outward diffusion of O at the Co/Si-terminated CoSi(100) surface (the most weakly bound atom of an adsorbed layer of 5.1 O atoms/nm² (4 per cell), with the others left on the surface, from its most stable site 2.15 to 4.3 Å deep to that up to 2.15 Å deep) was studied in BEEF-vdW on rescaled rev-vdW-DF2 geometries (remark: not checked against measurements; magnetic, but relaxed without spin; not the effective barrier, as the route passes a lower minimum that would trap the atom), where its transition-state energy relative to the initial state, excluding zero-point energy equals 0.82 eV.
Within RPBE//rev-vdW-DF2, the reaction HCl* → Cl* + H* on Si-terminated Mo3Si(110) precovered with 11.8 O per nm² (1.35 nm² cell) (remark: the layer has a lower arrangement that the search missed; the surface itself rearranges) is found to have an energy of the activated complex relative to the reactant in the gas phase of 0.74 eV.
one scandium atom incorporated in delta-phase Ni2Si at the silicon lattice site 3.1 Å below the (100) surface terminated by nickel (b < a < c setting) was studied in RPBE on rescaled rev-vdW-DF2 geometries (remark: the same calculation in rev-vdW-DF2 missed its lab check on pure metals; run without spin, though it may be magnetic; metastable, as a structure with a displaced host atom lies lower), where its seg. energy (ref. like site at depth 3.5 Å, negative favors this site) equals -0.04 eV.
the reaction Al(acac)(CH3)* → Al(CH3)* + acac* on Al/Cu-terminated θ-CuAl2(101) (acac: acetylacetonate) was studied in r2SCAN+rVV10//rev-vdW-DF2 (remark: the same calculation in rev-vdW-DF2 missed its lab check; a much lower path may exist; DFT didn't follow the whole path), where its activation barrier relative to the adsorbed reactant equals 1.45 eV.
Within HSE06 on r2SCAN geometries, an O atom (bonded to 4 Ga; 2.93 Å from the defect) at an O vacancy holding two H (charge +2; as one H on metal and a hydroxyl; the missing O was bonded to 3 Ga; nearest metals Ga at 1.9 Å, Ga at 2.0 Å, Ga at 2.1 Å, Zn at 3.0 Å and Ga at 3.1 Å) in a-Ga-Zn-O (cation ratio Ga:Zn = 5:1) (remark: such values missed their lab check; a learned potential made the glass) is found to have a nuclear quadrupole coupling constant C_Q of ¹⁷O of 3.17 MHz.
The etch step *Zn + *SH + HF(g) + HF(g) → *Zn-F + HF(g) + H2S(g) (HF turning SH into H2S, with a second HF as the proton's relay) on ZB ZnS(110) with H2S at one per top Zn site, one in three dissociated to SH and H (periodic surface cell, 1.22 nm² in area) was studied in r2SCAN+rVV10 (remark: the reference surface relaxed to a lower form; the saddle covers only part of the step), where its lower limit of the imaginary vibrational frequency at the transition state equals 33 cm⁻¹.
A surface Mo atom (bonded to 10 Mo, and to F and Ta of the adsorbate; level with the adsorbate-free surface's top heavy atom) beside intact adsorbed TaF5 on uncovered (110) face of molybdenum (θ = 0.89 nm⁻²) was studied in RPBE ΔSCF on r2SCAN+rVV10 geometries (remark: its lab check passed, but had no case like this; partly dissociated, with a bond stretched by over 18%), where its binding energy of the Mo 3d5/2 photoemission line (zero at the Fermi level, calibrated using one measured line) equals 227.64 eV and its binding energy offset of the molybdenum 3d5/2 photoemission peak from the substrate's own peak equals -0.26 eV.
Within DFT-r2SCAN, a Zn atom (with a share of the trapped electrons; neighbours O at 1.92, 1.99 and 2.26 Å; nearest metal Zn at 2.49 Å; 3.47 Å from the defect) at interstitial H (charge -1; as a hydroxyl; nearest metals Zn at 2.4 Å, Zn at 2.4 Å, Zn at 2.5 Å, Ga at 2.6 Å and Zn at 2.8 Å) in a-Ga-Zn-O (cation ratio Ga:Zn = 1:5) (remark: such values missed their lab check; a learned potential made the glass; metals trap two of the electrons, and in HSE06 such forms are almost never as stable as charge +1) is found to have a ⁶⁷Zn C_Q of 31.6 MHz and an asymmetry parameter of the nuclear quadrupole interaction of 0.31.
A substitutional Au impurity at the Zn site (AuZn) in Mg1 Se2 Zn1 (space group P-4m2) (chemically ordered alloy, elemental reservoirs (Δμ_i = 0 for all species)) was studied in r2SCAN+rVV10 with HSE06 band edges (remark: not checked against measurements), where its formation energy (E_F = E_g/2) equals 2.43 eV and its preferred defect charge q with the electron chemical potential at mid-gap equals -1 e.
the dissociation of adsorbed HCHO into adsorbed CH2 and O on PF3-precovered Ir(111) (2.9 PF3 per nm²) (slab area 1.03 × 10⁻¹⁴ cm² per cell) was studied in RPBE//rev-vdW-DF2 (remark: any barrier to entering the layer is left out), where its energy of the activated complex relative to the reactant in the gas phase equals 0.85 eV.
In-doped layered hexagonal GaN (8.33% of cation sites, layers held flat) (film constrained in plane to the (0001) net of the wurtzite phase, equibiaxial strain -1%, alloy modeled by one Ga44In4N48 SQS) was studied in r2SCAN+rVV10, where its cell volume divided by the number of cation sites equals 22.98 Å^3, its c/a equals 1.658 and its (σ_xx + σ_yy)/2 with z along the plane normal, tensile positive equals -22.6 GPa.
Within RPBE//rev-vdW-DF2, the surface reaction Hf(CH2)(CH3)* → Hf(CH3)* + CH2* on the Si termination of HfSi(210) indexed with b < c < a (remark: this method puts whole depositions too far uphill) is found to have a reaction energy with each species adsorbed separately of 0.43 eV.
Sodium impurity atoms dissolved in tantalum(III) nitride (space group P-62m) (chemical-potential range limited by precipitation of the pure elements or by vacancies forming spontaneously, without other compounds as competing phases) was studied in RPBE on r2SCAN geometries (remark: the same calculation in r2SCAN missed its lab check; may not be converged with the cell's size; this route is in doubt), where its activation energy for Ta-vacancy-mediated diffusion at equilibrium under Ta-rich conditions, referenced to the most stable site equals 6.38 eV and its equilibrium activation energy Q for diffusion via Ta vacancies in the N-rich limit, measured from its lowest-energy site equals 4.41 eV.
Within DFT-r2SCAN, a Ga atom (bonded to 5 O at 1.86 to 2.04 Å) (the higher in coupling of 2 such) in amorphous mixed oxide of indium, gallium and zinc in the atomic proportions 1:4:1 (pristine structure from quench run 4) (remark: such values missed their lab check; a learned potential made the glass) is found to have a nuclear quadrupole coupling constant C_Q of ⁷¹Ga of 21.7 MHz and an asymmetry parameter of the nuclear quadrupole interaction of 0.64.
A single additional Zr atom in Al3 Zr4 (space group P6/mmm) (on an Al site, having kicked out the Al atom) was studied in r2SCAN + defect scattering theory (remark: not checked against measurements; less reliable, as a host atom has left its site), where its direction-averaged residual resistivity per atomic percent in the dilute limit equals 89.8 μΩ cm per at.%, its a-axis residual resistivity per atomic percent in the dilute limit equals 115 μΩ cm per at.% and its Δρ_0,c per at.% in the dilute limit equals 39.8 μΩ cm per at.%.
A substitutional Hg impurity at the Mg site (HgMg) in rock-salt magnesium monoxide (charge -1, spin 1/2, about Oh symmetry, nucleus: O with 6 Mg at 2.08 to 2.13 Å, 4.74 Å from the atom with the most spin, mean of 24 alike) was studied in r2SCAN on HSE06 geometries (remark: in a test radical the isotropic part was over 25% off the all-electron value), where its ¹⁷O A_iso equals -4.86 MHz and its ¹⁷O dipolar hyperfine coupling T (A∥ = a_iso + 2T) equals -0.21 MHz.
Within ωB97M-V//r2SCAN+rVV10, the CH3/monoclinic ZrO2(-111) adsorption system, bare surface (adsorbed as the whole molecule, 0.75 per square nanometre) (remark: not checked against measurements) is found to have an adsorption energy (negative if bound) of -0.48 eV.
F on O's site next to La on Zr's site in HfZrO4 (space group Pc) (polar orthorhombic phase, Hf and Zr in alternate (001) planes, charge -1, spin 1/2, on the O site with 1 Hf and 2 Zr at a mean 2.11 Å, about C1 symmetry, nucleus: Zr with 6 O at 2.11 to 2.42 Å and 1 F at 2.17 Å, with the most spin) was studied in DD-PBE0 on HSE06 geometries (remark: hardly checked against measurements for such a metal; this charge is never the stable one; the orbital term is left out, and may be large; the isotropic part lacks core polarization), where its anisotropic component (A∥ − A_iso)/2 of the ⁹¹Zr hyperfine tensor equals -12.8 MHz.
Within r2SCAN+rVV10, Y- and P-codoped o-HfO2 (Pca2₁), Y at 3.12% and P at 3.12% of the cation sublattice (stress-free, one Hf30YPO64 SQS, monodomain, 1 = long axis, 3 = polarization direction with fluorite as the nonpolar reference) (remark: not checked against measurements) is found to have an elastic tensor component C11 of 362 GPa, an elastic tensor component C22 of 381 GPa, an elastic tensor component C33 of 376 GPa, an elastic tensor component C23 of 136 GPa, an elastic tensor component C13 of 116 GPa and an elastic tensor component C12 of 141 GPa.
Within DFT-PBEsol, C diffusion along the coincidence interface of Ru(0001) with Ta-terminated WC-type TaN(0001) (coincidence-site match of 16:13 surface cells, θ = 13.9°, TaN strain 2.2%, 2.2%) (remark: the same calculation in r2SCAN missed its lab check; an idealized interface) is found to have a C interstitial migration barrier along [2-1-10] of 2.81 eV and a C interstitial migration barrier along [01-10] of 2.81 eV.
the gas-phase reaction Ta(CH3O)3(OH)2 + H2O → Ta(CH3O)2(OH)3 + CH3OH was studied in transition-state theory with Eckart tunneling on ωB97M-V//ωB97X-D3(BJ) (remark: this method missed its lab check on rates; overstated, as the saddle lies below the reactants), where its decadic logarithm of the fraction of reactive collisions in the infinite-pressure limit at 100 °C equals -3.8, its decadic logarithm of the fraction of reactive collisions in the infinite-pressure limit at 200 °C equals -4.1, its decadic logarithm of the fraction of reactive collisions in the infinite-pressure limit at 300 °C equals -4.2 and its decadic logarithm of the fraction of reactive collisions in the infinite-pressure limit at 400 °C equals -4.3.
Within HSE06 on r2SCAN geometries, As on Si's site at the C core of the Frank partial of vacancy type in SiC (space group P63mc) (4H polytype, Burgers vector 1/4[0001], line along ⟨11-20⟩, fault plane (0001), lowest core structure found, one defect per 12.3 Å of line) (remark: the same calculation in r2SCAN missed its lab check in Si) is found to have a binding energy to the dislocation in charge state +1 (positive = attractive) of 0.27 eV.
P_i migration in Al1 C1 Ti2 (space group P63/mmc) was studied in r2SCAN+rVV10 on rescaled r2SCAN geometries (remark: not checked against measurements), where its migration barrier for 3D diffusion without ZPE correction equals 5.75 eV and its ZPE-corrected 3D migration barrier (ZPE from r2SCAN) equals 5.75 eV.
an isolated slab of 6 cation layers cleaved from bulk rutile TiO2 (P42/mnm) along the (110) plane (La,F co-doped 2×1 cell, 1 La on Ti and 1 F on O per 38 Å² cell, bare, dopants in the second cation layer) was studied in r2SCAN+rVV10 (remark: not checked against measurements), where its shortest La–F distance equals 3.46 Å and its average bond vector change in regions remote from the dopants equals 0.02 Å.